First-principles data

* Ga$_6$AlP$_6$As [No. 160], under 3 GPa: HSE06 computed energy band gap 1.94 eV
* intermetallic Hf$_2$Ta$_3$Bi$_4$ [No. 8]: r2SCAN computed energy band gap 0.00 eV